Crystal, Symmetry, System, Functional, Result
Ge5Si2C, "Pm, no. 6", "substitutional Sb on the Ge site (site 3 of 5), on 1 of 20 sublattice sites", r²SCAN, lattice parameter a 6.562 Å; cell length b 3.845 Å; lattice constant c 6.582 Å; average bond length at the dopant site (4 nearest neighbors) 2.556 Å; per-atom volume change ΔV/V0 1.878 %
KBiO2, C2/c, "Pb substituting for Bi, 1 in 8", r²SCAN, lattice parameter a 7.853 Å; cell length b 7.931 Å; lattice constant c 5.994 Å; average bond length at the dopant site (4 nearest neighbors) 2.250 Å; per-atom volume change ΔV/V0 -0.011 %
Pt5Zn4Ga, "P4/mmm, no. 123", -, PBEsol, lattice parameter a 2.834 Å; lattice constant c 17.52 Å; ρ 15.41 g cm⁻³; average nearest-neighbor distance 2.646 Å; minimum distance between any two atoms 2.642 Å
LiNb3O8, Cm, "Pb substituting for Li, 1 in 4", r²SCAN, lattice parameter a 13.12 Å; cell length b 3.844 Å; lattice constant c 6.818 Å; average bond length at the dopant site (4 nearest neighbors) 2.390 Å; per-atom volume change ΔV/V0 3.243 %
Ti2In, I4/mmm, -, r²SCAN, lattice parameter a 3.326 Å; lattice constant c 9.960 Å; ρ 6.346 g cm⁻³; average nearest-neighbor distance 2.840 Å; average nearest-neighbor distance around Ti (CN = 4) 2.800 Å
La3B4, Immm, -, r²SCAN, lattice parameter a 3.184 Å; cell length b 3.885 Å; lattice constant c 22.40 Å
MgCd6SeTe6, R3m, -, HSE06, lattice parameter a 4.585 Å; lattice constant c 78.60 Å
Al6PAs5, "P-4m2, no. 115", -, PBEsol, lattice parameter a 3.991 Å; lattice constant c 16.89 Å
Zr3Pd4Sb4, "I-42m, no. 121", -, r²SCAN, lattice parameter a 6.347 Å; lattice constant c 12.52 Å
SrCd6Zn4, "P-6m2, no. 187", -, r²SCAN, lattice parameter a 7.705 Å; lattice constant c 4.472 Å; ρ 7.393 g cm⁻³; average nearest-neighbor distance 2.787 Å; average nearest-neighbor distance around Zn (CN = 8) 2.808 Å
MgLu2Ge2, "P4/mbm, no. 127", "substitutional In on the Ge site, on 1 of 12 sublattice sites", r²SCAN, lattice parameter a 7.143 Å; lattice constant c 4.163 Å; average bond length at the dopant site (9 nearest neighbors) 2.945 Å; per-atom volume change ΔV/V0 1.776 %
Ti4N2AsSb, "P-6m2, no. 187", "substitutional Se on the N site, on 1 of 8 sublattice sites", r²SCAN, lattice parameter a 3.297 Å; lattice constant c 12.15 Å; average bond length at the dopant site (6 nearest neighbors) 2.430 Å; per-atom volume change ΔV/V0 4.305 %
MoPt5Cu4, "P4/mmm, no. 123", -, r²SCAN, lattice parameter a 2.762 Å; lattice constant c 18.08 Å
Fe2Co3Ni4, C2/m, "Mn substituting for Ni (next to 5 Co, 2 Fe and 5 Ni), 1 in 16", PBEsol, lattice parameter a 10.60 Å; cell length b 3.446 Å; lattice constant c 5.518 Å; average bond length at the dopant site (12 nearest neighbors) 2.484 Å; per-atom volume change ΔV/V0 0.426 %
Ta4SnC2As, "P-6m2, no. 187", "substitutional Hf on the Ta site (site 1 of 2), on 1 of 16 sublattice sites", r²SCAN, lattice parameter a 3.304 Å; lattice constant c 12.72 Å; average bond length at the dopant site (3 nearest neighbors) 2.270 Å; per-atom volume change ΔV/V0 0.567 %
BiAs2S4, "P1, no. 1", "substitutional Te on the Bi site (site 1 of 2), on 1 of 4 sublattice sites", r²SCAN, lattice parameter a 7.033 Å; cell length b 7.637 Å; lattice constant c 8.362 Å; average bond length at the dopant site (6 nearest neighbors) 3.001 Å; per-atom volume change ΔV/V0 4.365 %